DFT results

At the DFT-PBE level, a Bi atom occupying a Ge lattice site (site 1 of 2) in ordered Si$_{2.5}$Ge$_{1.5}$C [C2] (on 1 of 9 sublattice sites) shows a substitutional energy of 2.0 eV. At the MACE-MPA-0 (machine-learned potential) level, Mg substituting for Si (next to 4 Si) in Ge2Si5C [I-4] (1 in 20) shows a substitutional energy of 1.1 eV. According to PET-OMat-S (machine-learned potential), B substituting for C in a sheet of C (1 in 32) has a substitutional energy of 0.8 eV. At the WC level, a Cd atom occupying an Al lattice site in ordered Al$_{0.25}$In$_{0.75}$N [P$\bar{4}$3m] (on 1 of 4 sublattice sites) (remark: doubtful: it includes the strain energy of another functional's geometry) shows a substitutional energy of 4.9 eV. At the SevenNet-l3i5 (machine-learned potential) level, a Ge atom occupying a Si lattice site (14-fold site) in titanium tantalum silicide TiTaSi$_4$ [F222] (on 1 of 24 sublattice sites) shows a substitutional energy of 0.3 eV. According to DFT (r2SCAN), a N atom occupying an O lattice site (next to 2 Cd and 4 Mg) in magnesium cadmium zinc oxide Mg$_2$CdZnO$_4$ [P4/mmm] (on 1 of 16 sublattice sites) has a substitutional energy of 4.8 eV. At the r2SCAN+rVV10 level, Au substituting for Zn in rutile ZnF2 [P42/mnm] (1 in 8) (remark: doubtful: it includes the strain energy of another functional's geometry) shows a substitutional energy of 5.7 eV. At the DFT-PBEsol level, Au substituting for Pt (5-fold site) in MoPt2Si3 [Pmc21] (1 in 8) (remark: doubtful: it includes the strain energy of another functional's geometry) shows a substitutional energy of 1.6 eV. According to PET-MAD-S 1.6 (machine-learned potential), Nb substituting for Zr in ZrCuSiAs [P4/nmm] (1 in 8) has a substitutional energy of 1.2 eV. According to DFT-PBE, Sr substituting for Y in EuY2Se4 [I-42d] (1 in 8) has a substitutional energy of 0.0 eV. According to PET-OMat-S (machine-learned potential), a Cd atom occupying an In lattice site in sodium indium fluoride NaInF$_4$ [R$\bar{3}$m] (on 1 of 4 sublattice sites) has a substitutional energy of 3.8 eV. According to SevenNet-l3i5+D3(BJ) (machine-learned potential), an O atom occupying a N lattice site (site 4 of 4) in α-Si$_3$N$_4$ (on 1 of 16 sublattice sites) has a substitutional energy of -1.0 eV. According to MACE-MPA-0 (machine-learned potential), an O atom occupying a N lattice site (next to 4 Nb and 2 Ta) in tantalum niobium nitride Ta$_2$NbN$_3$ [Amm2] (on 1 of 15 sublattice sites) has a substitutional energy of -0.5 eV. According to DFT-PBE, a Ta atom occupying a Ti lattice site in titanium ruthenium oxide TiRuO$_4$ [Cmmm] (on 1 of 4 sublattice sites) has a substitutional energy of -0.1 eV. At the LAK level, a Bi atom occupying a Si lattice site (site 4 of 4) in TiSiC$_2$ [P3m1] (on 1 of 12 sublattice sites) (remark: doubtful: it includes the strain energy of another functional's geometry) shows a substitutional energy of 4.1 eV. At the DFT-PBE level, a Mo atom occupying an In lattice site (site 1 of 3) in bismuth indium oxide BiIn$_3$O$_6$ [R3] (on 1 of 9 sublattice sites) (remark: doubtful: it includes the strain energy of another functional's geometry) shows a substitutional energy of 0.8 eV. According to MACE-MPA-0 (machine-learned potential), a Hg atom occupying an In lattice site (site 1 of 2) in ordered In$_{0.5}$Ga$_{0.5}$P [R3m] (on 1 of 8 sublattice sites) has a substitutional energy of 0.7 eV. At the DFT-PBE level, a B atom occupying a C lattice site (site 4 of 5) in SiC [P3m1] (on 1 of 20 sublattice sites) (remark: doubtful: it includes the strain energy of another functional's geometry) shows a substitutional energy of 2.1 eV. According to DFT-PBE, a Zn atom occupying an Ag lattice site in Ag$_2$Ta$_2$S$_3$Te$_3$ [Amm2] (on 1 of 6 sublattice sites) has a substitutional energy of 0.0 eV. According to DFT-PBE, a Br atom occupying a Se lattice site (site 2 of 6) in ordered Mg$_{0.5}$Zn$_{0.5}$Se [P3m1] (on 1 of 18 sublattice sites) has a substitutional energy of 1.3 eV. At the DFT-PBEsol level, a W atom occupying a Mo lattice site (site 2 of 2) in tantalum molybdenum nitride TaMoN$_2$ [P3m1] (on 1 of 8 sublattice sites) shows a substitutional energy of 0.5 eV. According to DFT-PBEsol, a S atom occupying a P lattice site in barium iridium phosphide BaIr$_2$P$_2$ [I4/mmm] (on 1 of 10 sublattice sites) has a substitutional energy of 0.9 eV. At the DFT-PBE level, a Zn atom occupying a Ga lattice site in GaBP$_2$ [P3m1] (on 1 of 9 sublattice sites) (remark: doubtful: it includes the strain energy of another functional's geometry) shows a substitutional energy of 0.2 eV. At the optB88-vdW level, Cd substituting for V in Sc2VN3 [P-3m1] (1 in 4) (remark: doubtful: it includes the strain energy of another functional's geometry) shows a substitutional energy of 4.6 eV.